First-principles data

Compound; Symmetry; Case; Functional; Remark; Pair interaction energy E_int (negative values indicate attraction) [eV]
W₄Ir₄MnCo₇; Cm, no. 8; close pair; PET-OMat-S (machine-learned potential); -; 0.054
Ti₈AlS₉; R3m, no. 160; close pair; HSE06 hybrid DFT; doubtful: it includes the strain energy of another functional's geometry; 0.039
Pd₈ON₁₅; P1, no. 1; far pair; r²SCAN+rVV10; doubtful; -0.049
Sr₇TaO₈; Fmm2, no. 42; close pair; r2SCAN meta-GGA; doubtful: it includes the strain energy of another functional's geometry; -1.512
Pt₄In₇Fe; Immm, no. 71; close pair; HSE06 hybrid DFT; doubtful: it includes the strain energy of another functional's geometry; -0.341
Cs4In2SeCl9; Cm; close pair; PET-OMat-S (machine-learned potential); -; -2.168
Ir₇SbSi₁₀; Pm, no. 6; middle pair; HSE06 hybrid DFT; doubtful: it includes the strain energy of another functional's geometry; -0.717
Pd₇SeTe₈; C2/m, no. 12; middle pair; DFT (PBEsol); doubtful: the cell, or its vacuum, may be too small for this result; -0.111
Nb₄TaIr₁₁; Ama2, no. 40; far pair; mBEEF; doubtful: it includes the strain energy of another functional's geometry; 0.010
Ta₅MoMn₂Ga₄C₄; Cm, no. 8; far pair; DFT (PBEsol); doubtful: the reference from which the result counts may be unsound; -0.095
MgZn3Sn2SO7; Cm; close pair; HSE06 hybrid DFT; doubtful: the reference from which the result counts may be unsound; -0.173
NaAl₁₁N₁₂; P1, no. 1; close pair; PET-OMat-S (machine-learned potential); doubtful: the cell, or its vacuum, may be too small for this result; 0.038